Calculated properties

carbon ad-atom on a single freestanding sheet of 2H-phase WSe2 by HSE06 hybrid DFT (remark: the same atoms are lower as another defect; such sites, shapes and spins missed their lab check) => C atom height h relative to the outer atomic plane of the sheet at charge +1 0.04 angstrom, Bader (QTAIM) charge of the C atom, q = +1 -0.91 e, μ_spin, net, at charge 0 2 Bohr magnetons, C–Se bond length to the nearest neighbor (q = 0) 1.93 angstrom, Bader (QTAIM) charge of the C atom, q = 0 -0.90 e, μ_spin, net, at charge -1 1 Bohr magnetons